Calculated properties

Co(Me-amd) adsorbed on Al/Co-terminated CoAl(110) (Me-amd: N,N'-dimethylacetamidinate) was studied in rev-vdW-DF2, where its Co–N bond length in the adsorbate equals 1.93 Å.